Calculated properties

PBEsol run on Yb4Rh7Sb6 in Im-3m, In-for-Sb substitution (InSb), 1 in every 24 substituted finished: substitution energy E_sub = 0.67 eV
PBEsol+D3(BJ) run on 3C-aluminum nitride, Au-for-Al substitution (AuAl), 1 in every 16 substituted (remark: doubtful: it includes the strain energy of another functional's geometry) finished: substitution energy E_sub = 7.89 eV
PBEsol run on Ba3In2Sn3 in P21/m, Bi-for-Sn substitution (BiSn) (9-fold site), 1 in every 12 substituted finished: substitution energy E_sub = -0.22 eV
HSE06 run on L12 TaRh3 in Pm-3m, Bi-for-Ta substitution (BiTa), 1 in every 8 substituted finished: substitution energy E_sub = 2.48 eV
SevenNet-0 (machine-learned potential) run on Mo4GaTe4S4 in I-4m2, Cl-for-S substitution (ClS), 1 in every 8 substituted finished: substitution energy E_sub = 0.06 eV
r2SCAN+D3(BJ) run on ZrOTe in P4/nmm, Se-for-Te substitution (SeTe), 1 in every 8 substituted finished: substitution energy E_sub = -0.75 eV
vdW-DF-cx run on InAl2BP4 in R3m, Si-for-Al substitution (SiAl) (site 1 of 2), 1 in every 8 substituted (remark: doubtful: it includes the strain energy of another functional's geometry) finished: substitution energy E_sub = 1.38 eV
PBEsol run on Ti2Mo2Rh in I4/mmm, Nb substituting for Mo, 1 in 10 finished: substitution energy E_sub = 0.16 eV
PBEsol run on ScZrP2 in P4/mmm, B-for-P substitution (BP) (next to 2 Sc and 4 Zr), 1 in every 16 substituted finished: substitution energy E_sub = 1.99 eV
rVV10 run on ordered In0.375Ga0.625Se0.625S0.375 in P3m1, P-for-Se substitution (PSe) (site 5 of 5), 1 in every 15 substituted finished: substitution energy E_sub = 1.67 eV
r2SCAN run on Mg7Sb in Fm-3m, Cd-for-Mg substitution (CdMg) (next to 12 Mg), 1 in every 28 substituted finished: substitution energy E_sub = -0.46 eV
LDA run on Mg2SnSiN4 in I-42m, In substituting for Si, 1 in 5 (remark: doubtful: it includes the strain energy of another functional's geometry) finished: substitution energy E_sub = 5.26 eV
r2SCAN run on IrCuAl2 in Cmme, Sn-for-Al substitution (SnAl) (12-fold site), 1 in every 24 substituted finished: substitution energy E_sub = 2.68 eV
TM run on WTi3C4 in I4/mmm, vanadium-for-W substitution, 1 in every 4 substituted (remark: doubtful: it includes the strain energy of another functional's geometry) finished: substitution energy E_sub = -0.49 eV
HSE06 run on Ir5Ge7 in I4mm, Ru substituting for Ir (5-fold site), 1 in 15 finished: substitution energy E_sub = 0.33 eV
PBEsol run on Mg5Al9 in R-3m, Si substituting for Al (site 1 of 3), 1 in 36 finished: substitution energy E_sub = 0.15 eV